{"formula": "bare Ta(110)", "case": "surface Ta atom (bonded to 2 H and 10 Ta, and to 2 Si of the adsorbate; 0.1 Å above the adsorbate-free surface's top heavy atom) beside reacted Si2H6 (split into H2Si2 (on Ta) and 4 × H (on Ta)), coverage 0.81 per nm²", "xc": "r2SCAN on r2SCAN+rVV10 geometries", "remark": "other products may be lower", "initial-state Bader charge of Ta (no core hole) [e]": 0.54, "final-state partial charge on Ta from Bader analysis, including the charge of the core hole [e]": -0.21}